DFT results

V12RuSi3 (space group Pmmm, no. 47)
functional: r2SCAN meta-GGA
remark: metallic, and in good metals electrons carry most of the heat
bulk over shear modulus: 2.18
longitudinal sound speed: 7.35 km/s
transverse sound speed: 3.92 km/s
mean sound speed: 4.38 km/s
Debye temperature: 556 K
minimum lattice thermal conductivity: 1.5 W/(m K)

Zr3Zn2Ga4 (space group C2/m, no. 12)
functional: r2SCAN meta-GGA
remark: metallic, and in good metals electrons carry most of the heat
bulk over shear modulus: 1.54
longitudinal sound speed: 5.53 km/s
transverse sound speed: 3.26 km/s
mean sound speed: 3.61 km/s
Debye temperature: 417 K
minimum lattice thermal conductivity: 1.0 W/(m K)

BaMg5Si2 (space group Immm)
functional: r2SCAN meta-GGA
remark: metallic, and in good metals electrons carry most of the heat
bulk over shear modulus: 1.23
longitudinal sound speed: 5.91 km/s
transverse sound speed: 3.70 km/s
mean sound speed: 4.07 km/s
Debye temperature: 421 K
minimum lattice thermal conductivity: 0.89 W/(m K)

Ti2Cd (space group I4/mmm, no. 139)
functional: r2SCAN meta-GGA
remark: metallic, and in good metals electrons carry most of the heat
bulk over shear modulus: 2.64
longitudinal sound speed: 4.85 km/s
transverse sound speed: 2.43 km/s
mean sound speed: 2.73 km/s
Debye temperature: 309 K
minimum lattice thermal conductivity: 0.78 W/(m K)

PbSn3Te4 (space group Cmmm, no. 65)
functional: r2SCAN+rVV10
bulk over shear modulus: 1.49
longitudinal sound speed: 3.55 km/s
transverse sound speed: 2.11 km/s
mean sound speed: 2.34 km/s
Debye temperature: 218 K
minimum lattice thermal conductivity: 0.43 W/(m K)

AgMnAuO4 (space group Imma, no. 74)
functional: r2SCAN+U
bulk over shear modulus: 4.26
longitudinal sound speed: 4.59 km/s
transverse sound speed: 1.94 km/s
mean sound speed: 2.20 km/s
Debye temperature: 281 K
minimum lattice thermal conductivity: 0.87 W/(m K)

CuSn2TeS3 (space group R-3m, no. 166)
functional: r2SCAN+rVV10
bulk over shear modulus: 2.28
longitudinal sound speed: 3.88 km/s
transverse sound speed: 2.04 km/s
mean sound speed: 2.28 km/s
Debye temperature: 235 K
minimum lattice thermal conductivity: 0.53 W/(m K)

SrNi2S4 (space group P21/m, no. 11)
functional: r2SCAN meta-GGA
bulk over shear modulus: 2.16
longitudinal sound speed: 4.86 km/s
transverse sound speed: 2.60 km/s
mean sound speed: 2.90 km/s
Debye temperature: 323 K
minimum lattice thermal conductivity: 0.78 W/(m K)

Ti3Pd2In3 (space group Immm, no. 71)
functional: r2SCAN meta-GGA
remark: metallic, and in good metals electrons carry most of the heat
bulk over shear modulus: 2.49
longitudinal sound speed: 4.68 km/s
transverse sound speed: 2.40 km/s
mean sound speed: 2.68 km/s
Debye temperature: 305 K
minimum lattice thermal conductivity: 0.77 W/(m K)

Sc5TaRh6 (space group Cmmm, no. 65)
functional: r2SCAN meta-GGA
remark: metallic, and in good metals electrons carry most of the heat
bulk over shear modulus: 4.84
longitudinal sound speed: 4.80 km/s
transverse sound speed: 1.93 km/s
mean sound speed: 2.19 km/s
Debye temperature: 255 K
minimum lattice thermal conductivity: 0.74 W/(m K)

CaLaAgTeSe2 (space group Cmcm, no. 63)
functional: r2SCAN+rVV10
bulk over shear modulus: 3.28
longitudinal sound speed: 3.16 km/s
transverse sound speed: 1.47 km/s
mean sound speed: 1.66 km/s
Debye temperature: 162 K
minimum lattice thermal conductivity: 0.36 W/(m K)

Ti3Ta (space group Imm2, no. 44)
functional: r2SCAN meta-GGA
remark: metallic, and in good metals electrons carry most of the heat
bulk over shear modulus: 3.24
longitudinal sound speed: 4.84 km/s
transverse sound speed: 2.26 km/s
mean sound speed: 2.55 km/s
Debye temperature: 292 K
minimum lattice thermal conductivity: 0.77 W/(m K)

MgZr(BO3)2 (space group R-3, no. 148)
functional: r2SCAN meta-GGA
bulk over shear modulus: 1.81
longitudinal sound speed: 8.13 km/s
transverse sound speed: 4.59 km/s
mean sound speed: 5.10 km/s
Debye temperature: 708 K
minimum lattice thermal conductivity: 2.1 W/(m K)

Hf3NiPd3As4 (space group Pm, no. 6)
functional: r2SCAN meta-GGA
remark: metallic, and in good metals electrons carry most of the heat
bulk over shear modulus: 2.40
longitudinal sound speed: 4.55 km/s
transverse sound speed: 2.35 km/s
mean sound speed: 2.64 km/s
Debye temperature: 302 K
minimum lattice thermal conductivity: 0.76 W/(m K)

MgGa2Se2S2 (space group R-3m, no. 166)
functional: r2SCAN+rVV10
bulk over shear modulus: 1.75
longitudinal sound speed: 4.09 km/s
transverse sound speed: 2.33 km/s
mean sound speed: 2.59 km/s
Debye temperature: 274 K
minimum lattice thermal conductivity: 0.61 W/(m K)

ScNiPdSn (space group F-43m, no. 216)
functional: r2SCAN meta-GGA
remark: metallic, and in good metals electrons carry most of the heat
bulk over shear modulus: 3.25
longitudinal sound speed: 4.83 km/s
transverse sound speed: 2.26 km/s
mean sound speed: 2.54 km/s
Debye temperature: 298 K
minimum lattice thermal conductivity: 0.81 W/(m K)

BaCa3Zn4 (space group P4/mmm, no. 123)
functional: r2SCAN meta-GGA
remark: metallic, and in good metals electrons carry most of the heat
bulk over shear modulus: 1.73
longitudinal sound speed: 3.72 km/s
transverse sound speed: 2.12 km/s
mean sound speed: 2.36 km/s
Debye temperature: 235 K
minimum lattice thermal conductivity: 0.49 W/(m K)

ScZnSb2 (space group Cm, no. 8)
functional: r2SCAN meta-GGA
remark: metallic, and in good metals electrons carry most of the heat
bulk over shear modulus: 2.71
longitudinal sound speed: 3.90 km/s
transverse sound speed: 1.94 km/s
mean sound speed: 2.17 km/s
Debye temperature: 229 K
minimum lattice thermal conductivity: 0.54 W/(m K)

YAlS3 (space group Pnma, no. 62)
functional: r2SCAN meta-GGA
bulk over shear modulus: 2.07
longitudinal sound speed: 6.37 km/s
transverse sound speed: 3.45 km/s
mean sound speed: 3.85 km/s
Debye temperature: 428 K
minimum lattice thermal conductivity: 1.0 W/(m K)

C14H32Br6P2Se (space group P-1)
functional: r2SCAN+rVV10
bulk over shear modulus: 2.34
longitudinal sound speed: 3.16 km/s
transverse sound speed: 1.65 km/s
mean sound speed: 1.84 km/s
Debye temperature: 246 K
minimum lattice thermal conductivity: 0.72 W/(m K)

LaCuGa2 (space group Cmmm, no. 65)
functional: r2SCAN meta-GGA
remark: metallic, and in good metals electrons carry most of the heat
bulk over shear modulus: 1.77
longitudinal sound speed: 4.57 km/s
transverse sound speed: 2.59 km/s
mean sound speed: 2.88 km/s
Debye temperature: 314 K
minimum lattice thermal conductivity: 0.73 W/(m K)

MnSnSb (space group Fmmm, no. 69)
functional: r2SCAN meta-GGA
remark: metallic, and in good metals electrons carry most of the heat
bulk over shear modulus: 2.49
longitudinal sound speed: 3.46 km/s
transverse sound speed: 1.77 km/s
mean sound speed: 1.98 km/s
Debye temperature: 212 K
minimum lattice thermal conductivity: 0.50 W/(m K)

Ba2RhCu (space group R3m, no. 160)
functional: r2SCAN+rVV10
remark: metallic, and in good metals electrons carry most of the heat
bulk over shear modulus: 3.53
longitudinal sound speed: 2.42 km/s
transverse sound speed: 1.10 km/s
mean sound speed: 1.24 km/s
Debye temperature: 113 K
minimum lattice thermal conductivity: 0.24 W/(m K)

ScAlCr2S6 (space group R3, no. 146)
functional: r2SCAN meta-GGA
bulk over shear modulus: 1.84
longitudinal sound speed: 7.08 km/s
transverse sound speed: 3.97 km/s
mean sound speed: 4.42 km/s
Debye temperature: 501 K
minimum lattice thermal conductivity: 1.2 W/(m K)

SrSiAs2 (space group I-42d, no. 122)
functional: r2SCAN+rVV10
bulk over shear modulus: 2.27
longitudinal sound speed: 4.35 km/s
transverse sound speed: 2.29 km/s
mean sound speed: 2.56 km/s
Debye temperature: 261 K
minimum lattice thermal conductivity: 0.58 W/(m K)

spinel zinc chromite
functional: r2SCAN+U
bulk over shear modulus: 2.53
longitudinal sound speed: 7.53 km/s
transverse sound speed: 3.83 km/s
mean sound speed: 4.29 km/s
Debye temperature: 587 K
minimum lattice thermal conductivity: 1.8 W/(m K)

La2CrRh3As4 (space group P-4m2, no. 115)
functional: r2SCAN meta-GGA
remark: metallic, and in good metals electrons carry most of the heat
bulk over shear modulus: 2.40
longitudinal sound speed: 4.82 km/s
transverse sound speed: 2.49 km/s
mean sound speed: 2.79 km/s
Debye temperature: 312 K
minimum lattice thermal conductivity: 0.77 W/(m K)

AgPtF6 (space group P-1, no. 2)
functional: r2SCAN meta-GGA
bulk over shear modulus: 2.71
longitudinal sound speed: 2.86 km/s
transverse sound speed: 1.42 km/s
mean sound speed: 1.60 km/s
Debye temperature: 199 K
minimum lattice thermal conductivity: 0.56 W/(m K)

Zr6FeZn (space group I4/mmm, no. 139)
functional: r2SCAN meta-GGA
remark: metallic, and in good metals electrons carry most of the heat
bulk over shear modulus: 2.39
longitudinal sound speed: 4.82 km/s
transverse sound speed: 2.50 km/s
mean sound speed: 2.79 km/s
Debye temperature: 304 K
minimum lattice thermal conductivity: 0.73 W/(m K)

Ni5GeSb (space group P4/mmm, no. 123)
functional: r2SCAN meta-GGA
remark: metallic, and in good metals electrons carry most of the heat
bulk over shear modulus: 2.71
longitudinal sound speed: 5.36 km/s
transverse sound speed: 2.67 km/s
mean sound speed: 2.99 km/s
Debye temperature: 379 K
minimum lattice thermal conductivity: 1.1 W/(m K)

C20H16N4O16Yb2 (space group P-1, no. 2)
functional: r2SCAN+rVV10
bulk over shear modulus: 2.02
longitudinal sound speed: 4.45 km/s
transverse sound speed: 2.43 km/s
mean sound speed: 2.71 km/s
Debye temperature: 379 K
minimum lattice thermal conductivity: 1.1 W/(m K)

La6Sb3TeSe2 (space group C2/m, no. 12)
functional: r2SCAN+rVV10
remark: metallic, and in good metals electrons carry most of the heat
bulk over shear modulus: 1.81
longitudinal sound speed: 4.14 km/s
transverse sound speed: 2.34 km/s
mean sound speed: 2.60 km/s
Debye temperature: 243 K
minimum lattice thermal conductivity: 0.48 W/(m K)